Simulation summary

AM05 predicts that W2MoSi6 (#21) has a lowest ω_opt(Γ) (< 0 if imaginary) of 157.4 cm-1.

MACE-MPA-0 (machine-learned potential) predicts that PbAl2HfO6 (#121) has a lowest ω_opt(Γ) (< 0 if imaginary) of -212.4 cm-1.

rev-vdW-DF2 predicts that SnO2 (#154) has a lowest ω_opt(Γ) (< 0 if imaginary) of 99.05 cm-1.

MACE-MPA-0+D3(BJ) (machine-learned potential) gives ScGaO3 (#8) (fixed InGaO3 cell) a lowest ω_opt(Γ) (< 0 if imaginary) of 63.17 cm-1.

DFT-PBEsol predicts that EuCa (#123) (remark: not the ground state) has a lowest ω_opt(Γ) (< 0 if imaginary) of 102.4 cm-1.

r2SCAN+D3(BJ) predicts that PaOBr3 (#12) has a lowest ω_opt(Γ) (< 0 if imaginary) of 24.91 cm-1.

DFT-PBEsol gives Li3In (I4/mmm) a lowest ω_opt(Γ) (< 0 if imaginary) of 156.6 cm-1.

DFT-r2SCAN predicts that WN2 (#187) has a lowest ω_opt(Γ) (< 0 if imaginary) of 564.9 cm-1, an average high-frequency dielectric constant of 13.24 and a mean long-wavelength refractive index of 3.639.

PET-OMat-S (machine-learned potential) predicts that NaCl (#186) (fixed AgCl cell) has a lowest ω_opt(Γ) (< 0 if imaginary) of 35.06 cm-1.

r2SCAN+D3(BJ) gives In4Se3S (P3m1) a lowest ω_opt(Γ) (< 0 if imaginary) of 17.73 cm-1.

MACE-MPA-0 (machine-learned potential) gives GaHF (F-43m) (at 12 GPa) a lowest ω_opt(Γ) (< 0 if imaginary) of -113.7 cm-1.

DFT-r2SCAN predicts that ScRh3C (Pm-3m) has a lowest ω_opt(Γ) (< 0 if imaginary) of 119.8 cm-1.

PET-OMAD-S+D3(BJ) (machine-learned potential) predicts that a two-dimensional structure of BiSbTe3 (isotropic in-plane strain of +1.5%) has a lowest ω_opt(Γ) (< 0 if imaginary) of 43.06 cm-1.

DFT-PBE predicts that hcp Li (#194) has a lowest ω_opt(Γ) (< 0 if imaginary) of 108.4 cm-1.

PET-OMAD-S (machine-learned potential) predicts that TaWMo3N5 (#156) has a lowest ω_opt(Γ) (< 0 if imaginary) of 66.98 cm-1.

DFT (LDA) gives Ga3Li (#221) ((111) biaxial strain, ε = -0.8%) a lowest ω_opt(Γ) (< 0 if imaginary) of 94.87 cm-1.